We ran Boltzmann equation in the hybrid HSE06 on Al3Ge2Sb3 (space group R3m) (temperature: 300) and found that its average lattice thermal conductivity at room temperature from the Boltzmann transport equation (HSE06) is 30.01 W/m·K, its HSE06-BTE phonon thermal conductivity at room temperature, minimised over all directions is 25.51 W/m·K, its lattice thermal conductivity anisotropy ratio κ_max/κ_min at room temperature (BTE, HSE06) is 1.26, its mean relative phonon linewidth at room temperature (HSE06) is 0.3 % and its proportion of lattice thermal conductivity due to interband phonon tunnelling at room temperature (Boltzmann transport, HSE06) is 0.74 %. We ran Boltzmann equation in the hybrid HSE06 on FKO10V4 (space group Cmc21) (temperature: 300) and found that its average lattice thermal conductivity at room temperature from the Boltzmann transport equation (HSE06) is 1.32 W/m·K, its HSE06-BTE phonon thermal conductivity at room temperature, minimised over all directions is 0.73 W/m·K, its lattice thermal conductivity anisotropy ratio κ_max/κ_min at room temperature (BTE, HSE06) is 2.22, its mean relative phonon linewidth at room temperature (HSE06) is 6.5 % and its HSE06 coherence fraction κC/(κP + κC) at room temperature is 50 %. We ran Boltzmann equation in the hybrid HSE06 on Au2CdS4Sn (space group P-42c) (temperature: 300) and found that its average lattice thermal conductivity at room temperature from the Boltzmann transport equation (HSE06) is 1.42 W/m·K, its smallest principal value of the lattice thermal conductivity tensor at room temperature (HSE06) is 1.02 W/m·K, its lattice thermal conductivity anisotropy κ_max/κ_min at room temperature (HSE06) is 1.6, its mean relative phonon linewidth at room temperature (HSE06) is 1.7 % and its proportion of lattice thermal conductivity due to interband phonon tunnelling at room temperature (Boltzmann transport, HSE06) is 7.54 %. We ran Boltzmann equation in the hybrid HSE06 on CuO2Rh (space group P63/mmc) (temperature: 300) and found that its average lattice thermal conductivity at room temperature from the Boltzmann transport equation (HSE06) is 118.50 W/m·K, its HSE06-BTE phonon thermal conductivity at room temperature, minimised over all directions is 114.18 W/m·K, its lattice thermal conductivity anisotropy ratio κ_max/κ_min at room temperature (BTE, HSE06) is 1.06, its phonon ⟨Γ/ω⟩ at room temperature (HSE06, BTE) is 0.28 % and its proportion of lattice thermal conductivity due to interband phonon tunnelling at room temperature (Boltzmann transport, HSE06) is 0.17 %. We ran Boltzmann equation in the hybrid HSE06 on ZrSn2O6 (space group Cmmm) (temperature: 300) and found that its average lattice thermal conductivity at room temperature from the Boltzmann transport equation (HSE06) is 28.27 W/m·K, its HSE06-BTE phonon thermal conductivity at room temperature, minimised over all directions is 22.83 W/m·K, its lattice thermal conductivity anisotropy ratio κ_max/κ_min at room temperature (BTE, HSE06) is 1.71 and its phonon ⟨Γ/ω⟩ at room temperature (HSE06, BTE) is 1.10 %. When As7GeSi8 (space group P2/m) (temperature: 300) is calculated with Boltzmann equation in the hybrid HSE06, the average lattice thermal conductivity at room temperature from the Boltzmann transport equation (HSE06) is 24.24 W/m·K, the HSE06-BTE phonon thermal conductivity at room temperature, minimised over all directions is 2.43 W/m·K, the lattice thermal conductivity anisotropy ratio κ_max/κ_min at room temperature (BTE, HSE06) is 21.03, the phonon ⟨Γ/ω⟩ at room temperature (HSE06, BTE) is 0.34 % and the proportion of lattice thermal conductivity due to interband phonon tunnelling at room temperature (Boltzmann transport, HSE06) is 0.46 %. We ran Boltzmann equation in the hybrid HSE06 on LuSc5Te10Tl2 (space group Pm) (temperature: 300) and found that its average lattice thermal conductivity at room temperature from the Boltzmann transport equation (HSE06) is 0.38 W/m·K, its HSE06-BTE phonon thermal conductivity at room temperature, minimised over all directions is 0.22 W/m·K, its lattice thermal conductivity anisotropy ratio κ_max/κ_min at room temperature (BTE, HSE06) is 2.83, its phonon ⟨Γ/ω⟩ at room temperature (HSE06, BTE) is 5.75 % and its proportion of lattice thermal conductivity due to interband phonon tunnelling at room temperature (Boltzmann transport, HSE06) is 33.66 %. When B2O6ThV (space group R-3) (temperature: 300, grain: 50) is calculated with Boltzmann equation in the hybrid HSE06 (remark: without scattering by spins), the average lattice thermal conductivity at room temperature from the Boltzmann transport equation (HSE06) is 3.97 W/m·K, the HSE06-BTE phonon thermal conductivity at room temperature, minimised over all directions is 3.85 W/m·K, the lattice thermal conductivity anisotropy ratio κ_max/κ_min at room temperature (BTE, HSE06) is 1.05 and the HSE06 mean lattice thermal conductivity κ_lat at room temperature including boundary scattering in 50 nm grains is 2.4 W/m·K.